Computed values

formula; space group; theory; occupation n_5d per W atom; band center ε_5d − EF of occupied W states [eV]; occupation n_4s per As atom; band center ε_4s − EF of occupied As states [eV]; occupation n_4p per As atom; band center ε_4p − EF of occupied As states [eV]
W3As4; C2/m; DFT (r2SCAN); 5.1; -2.79; 1.6; -11.39; 3.5; -3.78